Simulation summary

GeSi7 (R3m) (-3% biaxial strain in the (0001) plane) was studied in GFN1-xTB (tight binding), where its E_strain equals 23.59 meV atom⁻¹ and its average in-plane stress (tensile positive) equals -5.904 GPa.
Within PET-OMat-S (machine-learned potential), ordered Hf₀.₂₅Zr₀.₇₅O₂ (P-4m2, No. 115) ((001) in-plane biaxial strain of +3%) is found to have an E_strain of 32.72 meV atom⁻¹ and an average in-plane stress (tensile positive) of 14.43 GPa.
Ni₄La₃Si₄ (Immm, No. 71) (biaxially strained by +1% in the (001) plane, cell otherwise fixed) was studied in PET-MAD-S 1.6 (machine-learned potential), where its E_strain equals 2.386 meV atom⁻¹ and its average in-plane stress (tensile positive) equals 2.015 GPa.
Within PET-OMAD-S (machine-learned potential), C15 Al₂Sc (under uniaxial strain of +0.75% in the [111] direction) is found to have an E_strain of 0.399 meV atom⁻¹ and a σ (uniaxial, tension positive) of 0.970 GPa.
Within PET-OMat-S (machine-learned potential), ordered Sn₀.₅Si₀.₅O₂ (C2, No. 5) (under uniaxial strain of +1% in the [100] direction) is found to have an E_strain of 0.197 meV atom⁻¹ and a σ (uniaxial, tension positive) of 0.338 GPa.
zincblende indium phosphide ((001) in-plane biaxial strain of -1.2%) was studied in SevenNet-l3i5+D3(BJ) (machine-learned potential), where its E_strain equals 2.611 meV atom⁻¹ and its average in-plane stress (tensile positive) equals -1.348 GPa.
zincblende gallium arsenide (F-43m, No. 216) ((110) in-plane biaxial strain of +2%) was studied in GFN1-xTB (tight binding), where its E_strain equals 6.509 meV atom⁻¹ and its average in-plane stress (tensile positive) equals 2.128 GPa.
Within PBE, NaLiTa2O6 (R32) (+3% uniaxial strain along [1-100]) is found to have an E_strain of 6.773 meV atom⁻¹ and a σ (uniaxial, tension positive) of 6.125 GPa.
NbHfPb₂O₆ (P4/mmm, No. 123) ((110) in-plane biaxial strain of +1.2%) was studied in MACE-MPA-0 (machine-learned potential), where its E_strain equals 2.895 meV atom⁻¹ and its average in-plane stress (tensile positive) equals 2.716 GPa.
HfTiO4 (P-421m) (+1% uniaxial strain along [100], other dimensions held) was studied in PET-OMAD-S (machine-learned potential), where its E_strain equals 0.847 meV atom⁻¹ and its σ (uniaxial, tension positive) equals 2.499 GPa.
TiF2Cl2 (Cmmm) (-0.5% biaxial strain in the (010) plane) was studied in r2SCAN+D3(BJ), where its E_strain equals 0.846 meV atom⁻¹ and its average in-plane stress (tensile positive) equals -0.901 GPa.
Within MACE-MPA-0 (machine-learned potential), Ti₄LaCa₂NaO₁₂ (P-42m, No. 111) ((100) in-plane biaxial strain of +1.6%) is found to have an E_strain of 6.210 meV atom⁻¹ and an average in-plane stress (tensile positive) of 5.207 GPa.
SnInAg₇Au (Pm, No. 6) (under uniaxial strain of +0.8% in the [001] direction) was studied in SevenNet-0 (machine-learned potential), where its E_strain equals 0.190 meV atom⁻¹ and its σ (uniaxial, tension positive) equals 0.381 GPa.
CsBSe3 (P21/c) (-1% uniaxial strain along [010]) was studied in PBEsol, where its E_strain equals 0.172 meV atom⁻¹ and its σ (uniaxial, tension positive) equals -0.195 GPa.
Within LDA, ordered In₀.₅Ga₀.₅N (P3m1, No. 156) ((0001) in-plane biaxial strain of +1.5%) is found to have an E_strain of 5.435 meV atom⁻¹ and an average in-plane stress (tensile positive) of 4.530 GPa.
MnNiAs2 (P-3m1) (-2.4% biaxial strain in the (0001) plane) was studied in MACE-MPA-0 (machine-learned potential) (remark: not the ground state), where its E_strain equals 10.44 meV atom⁻¹ and its average in-plane stress (tensile positive) equals -3.916 GPa.